First-principles data

Within HSE06, an O vacancy in the interfacial region between Al2O3 and the In-terminated InP(001) substrate (3.5 Å into the amorphous Al2O3 from interface 1, the upper cation-terminated (001) face of InP against Al2O3, at a site bonded to 3 Al, Fermi level at the VBM of InP, against O2 molecules) (remark: one site in one model; not checked against measurements) is found to have a formation energy (charge +1) of 5.88 eV and a formation energy (charge 0) of 6.66 eV.
The reaction BCl2* + H* → BCl* + HCl(g) (elimination from an adsorbed fragment; the group's Cl leaves with the other site's H, and its B atom bonds to that site) at the two atoms of one dimer (Ge-BCl2 and Ge-H) on H-terminated Ge(001)-(2×1) except at the reaction site (in-plane supercell area 2.56 nm²) was studied in HSE06-D3(BJ)//r2SCAN+rVV10 (remark: not checked against measurements; other bonds change too), where its reverse barrier (from the adsorbed products) equals 0.44 eV.
The reaction AlMe3 → AlMe2* + Me* (dissociative adsorption) on monolayer MoS2, with one top S in 16 missing (in-plane supercell area 1.40 nm²) was studied in rev-vdW-DF2//r2SCAN+rVV10 (remark: r2SCAN+rVV10 missed its lab check on barriers; a spin crossing wasn't calculated; a structure isn't fully relaxed; its electronic state is in doubt; the path was followed in a higher electronic state), where its activation barrier (from the adsorbed state) equals 1.53 eV, its transition-state energy (relative to the separated reactants) equals 0.92 eV, its reverse barrier equals 0.13 eV and its overall barrier (largest rise from any state to a later one) equals 1.53 eV.
Interstitial Ti in zinc-blende GaAs in F-43m (charge +2, spin 1, about C3v symmetry, nucleus: Ga with 4 As at 2.36 to 2.53 Å and 1 Ti at 2.71 Å, 2.71 Å from the atom with the most spin) was studied in r2SCAN on HSE06 geometries, where its net spin on the atom (in its Voronoi cell) equals 0.022 electrons.
Within ωB97X-D3(BJ), the reactant complex of the gas-phase protolysis Co(acac)2 + (CH3)2NNH2 → Co(CH3N(CH3)NH)(acac) + Hacac (quartet; Hacac: acetylacetone (enol), acac: acetylacetonate) is found to have a H-O distance (bond that the reaction forms) of 2.27 Å and a H-O Mayer bond order (bond that the reaction forms) of 0.03.
Within RPBE//r2SCAN+rVV10, Cl-adsorbed Ru(10-10) (θ = 8.7 Cl/nm², initially adsorbate-free surface) (0.92 nm² slab cell) (remark: r2SCAN+rVV10 missed its lab check on level shifts; r2SCAN+rVV10's magnetism here may be an artefact) is found to have a work function of 4.60 eV and a change in work function from the unmodified surface of 0.03 eV.
diffusion of the pair of substitutional S and a vacancy on Si sites in bulk C54 TiSi2 was studied in PBEsol (remark: the same calculation in r2SCAN missed its lab check), where its migration barrier equals 0.99 eV.
Within HSE06, As_W point defect in suspended monolayer 2H-WSe2 (remark: a lower bound, as the guest's own compounds aren't counted; not checked against measurements) is found to have a formation energy when neutral (W-rich, with As from solid As) of 4.81 eV and a formation energy when neutral (Se-rich, with As from solid As) of 2.87 eV.